Calculated properties

Crystal, Space group, System, Theory, Calculated band gap [eV]
gersdorffite-Pca21 (NiAsS), -, "(1 0 0) slab, thickness t = 8.4 Å", HSE06, 0.00
Ta5Pd, "P4/mmm, #123", "(1 0 1) slab, thickness t = 12.4 Å", LDA, 0.00